Calculated properties

Q: What does GGA-PBEsol give for ScBa2TaO6 (Amm2) (remark: doubtful: two programs disagree under PBEsol)?
A: The conduction-band effective mass is 0.54 mₑ.

Task: estimate the rMS-RPBEl result for Ga4NP2As (R3m, rhombohedral).
Answer: formation enthalpy -0.17 eV atom⁻¹

Q: What does r²SCAN give for V4SiGe3 (R3, rhombohedral)?
A: The formation enthalpy is -0.30 eV atom⁻¹.

Q: What does SevenNet-0 (machine-learned potential) give for Rb2BeO2 (Ibam, orthorhombic)?
A: The bulk modulus B is 25 GPa.